Simulation summary

According to LAK on r2SCAN geometries, a Ga atom (bonded to 4 O at 1.80 to 1.91 Å) in Ga-Zn-O in the amorphous phase (Ga:Zn at. ratio 1:2) (undefected host, quenched structure no. 1) (remark: such values missed their lab check; a learned potential made the glass) has a C_Q (e²qQ/h) of ⁷¹Ga of 17.9 MHz.
At the hybrid DFT (HSE06) level, N_O–C_O in beta-gallium oxide (charge-state-specific ground-state geometry) (remark: not checked against measurements) shows a formation energy relative to the unstrained crystal at -1.5% hydrostatic volume strain, charge +3, Fermi energy at the valence band edge of 176 meV, a formation energy relative to the unstrained crystal at +1.5% hydrostatic volume strain, charge +3, Fermi energy at the valence band edge of -186 meV, a ΔE_form (-2% biaxial strain, (001) plane, q = +3, E_F at VBM) of 130 meV, a ΔE_form (+2% biaxial strain, (001) plane, q = +3, E_F at VBM) of 133 meV, a formation energy relative to the unstrained crystal at -1% strain under [100] uniaxial stress, charge +3, Fermi energy at the valence band edge of -71 meV and a formation energy relative to the unstrained crystal at +1% strain under [100] uniaxial stress, charge +3, Fermi energy at the valence band edge of 74 meV.
According to r2SCAN+rVV10, the etch step CHF3(g) → CHF2 (on 1 Ir) + F (on 1 Ir) (CHF3 breaking its C-F bond) on bare Ir(111) (1.02 nm² cell) (remark: not checked against measurements) has a ΔE_ads before reaction (negative if bound) of -0.28 eV and a ΔE from the separated reactants to the product of -0.17 eV.
According to LAK on r2SCAN geometries, a Zn atom (bonded to 4 O at 1.94 to 2.07 Å) in amorphous indium gallium zinc oxide with an atomic ratio of In:Ga:Zn = 3:1:2 (undefected host, quenched structure no. 6) (remark: such values missed their lab check; a learned potential made the glass) has a nuclear quadrupole coupling constant C_Q of ⁶⁷Zn of -15.6 MHz.